compound, theory, root mean square (RMS) radius [nm]
InP doped with zinc to a concentration of 1×10¹⁵ cm⁻³ at a strain of +0.6%, effective-mass theory with HSE06 parameters, 2.77